compound & symmetry & system & method & remark & result \\
\hline
zirconium(III) nitride & Fm$\bar{3}$m, cubic & silicon replacing zirconium & PBEsol on r2SCAN geometries & not checked against measurements & Si impurity formation energy, referenced to bulk Si and bulk Zr 4.61 eV \\
monoclinic (P21/c) Hf0.5Zr0.5O2 with C on 3.12% of the cation sites & - & stress-free, one quasi-random Zr16Hf15CO64 cell & r2SCAN+rVV10 & - & mean Born effective charge on C atoms 2.65 e; mean Born effective charge on Hf atoms 5.13 e; mean Born effective charge on Zr atoms 5.25 e; mean Born effective charge on O atoms -2.56 e \\
the gas-phase dissociation PH2 → PH + H & - & - & B2GP-PLYP-D3(BJ)//ωB97X-D3(BJ) & not checked against measurements & BDE at 0 K 3.19 eV \\
Ni(EtCp)2 adsorbed on Ni-terminated δ-Ni2Si(100) (axes b < a < c) precovered with 22.9 Ni per nm² & - & simulation cell of 1.57 nm² in the surface plane & RPBE//rev-vdW-DF2 & the same calculation in rev-vdW-DF2 missed its lab check on clean surfaces & adsorption energy E$_{ads}$ (negative = bound) -0.43 eV; change in adsorption energy relative to the clean surface (positive = weaker binding) -0.09 eV \\
single Ni adatom on a pseudomorphic Ni bilayer on the Cu(111) surface & - & - & PBEsol & the same calculation in r2SCAN+rVV10 missed its lab check on metal adatoms; the added element's arrangement is assumed & adsorption energy referenced to the isolated gas-phase atom (negative if bound) -4.270 eV \\
Al & Fm-3m & cleavage through a sheet of Bi on Al sites in the (111) plane, 3.63 Bi per nm² or 1 per 4 primitive cells of the plane, neutral cell, cut between atomic planes 2.30 Å apart & r2SCAN+rVV10 on r2SCAN geometries & not checked against measurements; the guests' form in the crystal is probably only metastable & rigid ΔW$_{sep}$ per Bi atom (doped minus pure crystal) -1.08 eV; critical stress σ$_{c}$ for rigid cleavage, estimated at the r²SCAN peak-stress opening 8.53 GPa; relative change in peak traction compared with the pure crystal, estimated at the r2SCAN peak opening -39.1 % \\
4H-carborundum & - & pair made of an interstitial oxygen atom and arsenic replacing silicon, 4H polytype, charge +1, C1 symmetry, local vibrational mode: the only one, an asymmetric C-O-Si stretch & HSE06 at r2SCAN's lattice & - & ω$_{harm}$ 1354 cm^-1 \\
clean hexagonal La$_{2}$O$_{3}$(0001) surface & - & reaction La* + Al(CH3)3(g) → [1 Al in La's place]* + La(CH3)3(g) at a top La atom (originally bonded to 6 O), lateral cell area of 1.20 nm² & ωB97M-V//r2SCAN+rVV10 & not checked against measurements & reaction energy of the conversion 4.20 eV \\
a (001) superlattice of perovskite SrTiO3 and SrZrO3 & - & 1 and 1 cation planes in turn, stress-free, space group Pc, pseudocubic axes a ≤ b & LDA & not checked against measurements; the cell is polar, so this may be a frozen ferroelectric's response; its symmetry isn't settled; omits the quantum motion that keeps real SrTiO3 non-polar & polarization estimated from nominal ionic charges 13.7 μC cm⁻² \\
pristine p(2×2)-reconstructed Si(100) with buckled dimers & - & O atom (bonded to H and C) of intact adsorbed acetic acid, adsorbate coverage of 0.85 per nm² & PBEsol ΔSCF on r2SCAN+rVV10 geometries & - & O 1s XPS peak position on a binding-energy scale zeroed at the adsorbate-free surface's vacuum level and calibrated with one measured line 537.20 eV \\
OH-terminated amorphous InGaZnO$_{4}$ (6.9 OH nm⁻²) & - & surface Zn atom (bonded to 4 O; 2.6 Å below the adsorbate-free surface's top heavy atom) beside intact adsorbed HfCl4, adsorbate coverage of 0.86 per nm² & PBEsol ΔSCF on r2SCAN+rVV10 geometries & its lab check passed, but had no case like this; one small patch, and a learned potential made the glass; the surface is metastable, as it has a lower form; its calibration, in a metal, may not carry over; a bond of the surface opens & Zn 2p3/2 XPS peak position on a binding-energy scale zeroed at the adsorbate-free surface's vacuum level and calibrated with one measured line 1025.65 eV \\
amorphous In-Ga-Zn oxide (In:Ga:Zn = 3:1:1) & - & Ga atom (bonded to 4 O at 1.83 to 1.88 Å), defect-free, quenched sample 2 & LAK on r2SCAN geometries & such values missed their lab check; a learned potential made the glass & gallium-71 quadrupolar coupling C_Q 20.4 MHz \\
fcc Cu(111) / D513 Ni2Al3(11-20) junction & - & layers bottom-up, 12:2 surface cells, max. strain 2.8%, close-packed directions parallel & r2SCAN + Landauer transport & this method missed its lab check on sharp joins of pure metals; an idealized interface & area-specific resistance 0.755 fΩ m²; average electron reflection coefficient, incident from the bottom Cu 56.9 %; mean backscattering probability for electrons from the upper Ni$_{2}$Al$_{3}$ 15.8 %; conductance per area from the Landauer formula 0.4810 ×10¹⁵ S/m² \\
vacancy-compensated Mg-doped Pca2₁ HfO$_{2}$, Mg on 6.25% of cation sites and vacancies on 3.12% of O sites & - & (111) thin film under 0% biaxial strain, one quasirandom Hf$_{30}$Mg$_{2}$O$_{62}$ supercell & r2SCAN+rVV10 & not checked against measurements & mean static dielectric constant at fixed strain 20.6; static relative permittivity ε$_{r}$ along the film normal at constant strain 21.1; average ion-clamped dielectric constant ε$_{∞}$ 4.59; low-frequency dielectric constant along [100], the long axis, at constant strain 18.2; ε$_{22}$(0), electronic plus ionic, at fixed strain 21.5; static dielectric constant parallel to the polarization axis c at constant strain 22.1 \\
clean Ru(0001) surface & - & reaction [C2H5O]* + HfCp(NMe2)3 → NMe2* + [C2H5O]Hf(C5H5)(NMe2)2 (HfCp(NMe2)3 = (cyclopentadienyl)tris(dimethylamido)hafnium) at a full inhibitor layer of ethanol (bound by EtOH → C2H5O* + ½ H2; 5.7 per nm²), less one molecule per cell,, 1.57 nm² periodic slab, gas held at 10 Pa & transition-state theory on rev-vdW-DF2//r2SCAN+rVV10 & not checked against measurements; from a constrained structure, not a true saddle; the products lie above the transition state; with estimated vibrations & Arrhenius E$_{a}$ of the reaction from the adsorbed state at 250 °C 0.92 eV; log10 of the first-order rate constant for reaction of the adsorbed species, in s⁻¹, at 250 °C -0.5; log10 k$_{r}$ (reverse reaction, k$_{r}$ in s⁻¹) at 250 °C 5.9; log10 of the reaction probability per impingement at T = 250 °C -15.0 \\
anatase TiO$_{2}$(101), initially without adsorbates, modified by swapping 5.2 O per square nanometre for 2 Cl apiece & - & removal of one surface atom as TiCl4(g), lateral cell area of 1.16 nm² & RPBE//r2SCAN+rVV10 & not checked against measurements; an upper bound & ΔE$_{rem}$ (minimum over sites found, any ligands supplied by the surface) -1.62 eV \\